## orthorhombic BeSiP$_2$ [Pna2$_1$, orthorhombic]
SevenNet-0 (machine-learned potential) results
bulk modulus K: 88 GPa

## tetragonal Sc$_4$AuGa$_3$ [P4/mmm, tetragonal]
PET-MAD-S 1.6 (machine-learned potential) results
bulk modulus K: 80 GPa

## monoclinic Zr$_2$HgI$_2$Br$_2$ [C2/m, monoclinic]
DFT (PBEsol) results
bulk modulus K: 15 GPa

## SiC3 [P31m]
DFT (r2SCAN) results
bulk modulus K: 295 GPa